Calculated properties

r²SCAN ΔSCF on r²SCAN+rVV10 geometries run on hydroxylated (1̄11) face of monoclinic-phase HfO₂ bearing 2.3 terminal and 2.3 bridging OH groups per square nanometer, N atom (bonded to 2 C and Si, and to Hf of the surface) of intact adsorbed SiMe2(NMe2)2, adsorbed at a surface density of 0.76 × 10¹⁴ per cm² (remark: its lab check passed, but had no case like this) finished: N 1s XPS binding energy referred to the vacuum level of the surface before adsorption and calibrated to a single measured peak = 404.07 eV
PBEsol ΔSCF on r²SCAN+rVV10 geometries run on a-Si₃N₄ with 4.3 NH₂/nm² and 4.3 NH/nm², surface N atom (bonded to H and Si, and to Si of the adsorbate; 0.2 Å below the adsorbate-free surface's top heavy atom) beside reacted SiF4 (split into F3Si (on N) and F (on Si)), adsorbed at a surface density of 0.86 × 10¹⁴ per cm² (remark: its lab check passed, but had no case like this; one small patch, and a learned potential made the glass; the surface is metastable, as it has a lower form; other products may be lower) finished: N 1s XPS binding energy referred to the vacuum level of the surface before adsorption and calibrated to a single measured peak = 402.33 eV, ΔBE(N 1s) vs. the substrate peak = 1.16 eV
PBEsol ΔSCF on r²SCAN geometries run on TaN(001)–amorphous HfO₂–TaN(001) junction with O added at an areal density of 4.8 nm⁻², N atom (bonded to 6 Ta at 2.15 to 2.28 Å; 4.4 Å into the electrode from the electrode's outer plane) in a stack (remark: atoms' shifts narrowly missed their lab check; one small model of the interface; the stack has a lower, rebuilt form) finished: binding energy of the nitrogen 1s core level from the Fermi energy, calibrated using one experimental line = 398.26 eV, N 1s core-level shift relative to the mean binding energy inside the electrode = -0.04 eV, N 1s XPS shift (initial-state part, referenced to the average peak position inside the electrode) = -0.04 eV, final-state (screening) contribution to the N 1s binding-energy shift, referenced to the electrode-interior average = 0.00 eV
HSE06 ΔSCF on r²SCAN+rVV10 geometries run on clean (1̄11) face of ZrO₂ in the monoclinic phase, N atom (bonded to 2 C and Hf) of intact adsorbed HfCp(NMe2)3, adsorbed at a surface density of 0.75 × 10¹⁴ per cm² (remark: its lab check passed, but had no case like this) finished: N 1s XPS binding energy referred to the vacuum level of the surface before adsorption and calibrated to a single measured peak = 402.49 eV
RPBE ΔSCF on r²SCAN+rVV10 geometries run on bare W(110), N atom (bonded to 3 C, and to W of the surface) of intact adsorbed NMe3, coverage 0.88 per nm² (remark: its lab check passed, but had no case like this) finished: binding energy Eb of the nitrogen 1s level with respect to the Fermi energy after calibration to one experimental line = 400.36 eV
PBEsol ΔSCF on r²SCAN+rVV10 geometries run on pristine AlN(101̄0), surface N atom (bonded to H and 3 Al; level with the adsorbate-free surface's top heavy atom) beside reacted H2 (split into H (on N) and H (on Al)), adsorbed at a surface density of 1.08 × 10¹⁴ per cm² (remark: its lab check passed, but had no case like this; other products may be lower) finished: N 1s XPS binding energy referred to the vacuum level of the surface before adsorption and calibrated to a single measured peak = 402.83 eV, ΔBE(N 1s) vs. the substrate peak = 1.47 eV
r²SCAN ΔSCF on r²SCAN+rVV10 geometries run on dried a-SiO₂ with strained, exposed Si atoms and 1.4 free OH groups per nm², N atom (in C2H6N; bonded to 2 C, and to Si of the surface) of reacted SiH(NMe2)3 (split into C4H13N2Si (on O) and C2H6N (on Si)), adsorbed at a surface density of 0.69 × 10¹⁴ per cm² (remark: its lab check passed, but had no case like this; one small patch, and a learned potential made the glass; the surface is metastable, as it has a lower form; other products may be lower) finished: N 1s XPS binding energy referred to the vacuum level of the surface before adsorption and calibrated to a single measured peak = 404.48 eV
RPBE ΔSCF on r²SCAN+rVV10 geometries run on bare Mo(110) slab, N atom (in C6H16NSi; bonded to 2 C and Si) of reacted SiH3(NiPr2) (split into C6H16NSi (on Mo) and H (on Mo)), adsorbed at a surface density of 0.89 × 10¹⁴ per cm² (remark: its lab check passed, but had no case like this; other products may be lower) finished: binding energy Eb of the nitrogen 1s level with respect to the Fermi energy after calibration to one experimental line = 398.00 eV
PBEsol ΔSCF on r²SCAN+rVV10 geometries run on bare Rh(111) slab, N atom (in NH2; bonded to 2 H, and to 2 Rh of the surface; one of 2 alike) of the adsorbed product of the step N2H4 → NH2* + NH2* (N2H4 dissociates at its N-N bond), adsorbed at a surface density of 1.01 × 10¹⁴ per cm² (remark: the product may have lower forms) finished: binding energy Eb of the nitrogen 1s level with respect to the Fermi energy after calibration to one experimental line = 398.19 eV
PBEsol ΔSCF on r²SCAN+rVV10 geometries run on fluorine-passivated Si(100)-2×1 surface with a single F on every dimer atom, N atom (bonded to 2 C, and to Si of the surface) of intact adsorbed pyridine, adsorbed at a surface density of 0.85 × 10¹⁴ per cm² (remark: at best metastable, as a reacted form is lower; less sure, as electrons probably drifted into a level that the hole pulls down) finished: N 1s XPS binding energy referred to the vacuum level of the surface before adsorption and calibrated to a single measured peak = 406.70 eV
HSE06 ΔSCF on r²SCAN+rVV10 geometries run on clean, dimerized Si₀.₅Ge₀.₅(100) with p(2x2) dimer buckling, N atom (in C4H12NSi; bonded to 2 C and Si, and to Si of the surface) of reacted SiMe2(NMe2)2 (split into C4H12NSi (on Ge and Si) and C2H6N (on Si)), adsorbed at a surface density of 0.82 × 10¹⁴ per cm² (remark: its lab check passed, but had no case like this; one random arrangement of the alloy; other products may be lower) finished: N 1s XPS binding energy referred to the vacuum level of the surface before adsorption and calibrated to a single measured peak = 405.19 eV
PBEsol ΔSCF on r²SCAN geometries run on TaN(001)/amorphous Al₂O₃/TaN(001), N atom (bonded to 5 Ta at 2.07 to 2.26 Å; in the electrode's outer plane) in a stack (remark: atoms' shifts narrowly missed their lab check; one small model of the interface; the stack has a lower, rebuilt form) finished: binding energy of the nitrogen 1s core level from the Fermi energy, calibrated using one experimental line = 398.23 eV, N 1s core-level shift relative to the mean binding energy inside the electrode = -0.03 eV, N 1s XPS shift (initial-state part, referenced to the average peak position inside the electrode) = -0.03 eV, final-state (screening) contribution to the N 1s binding-energy shift, referenced to the electrode-interior average = 0.00 eV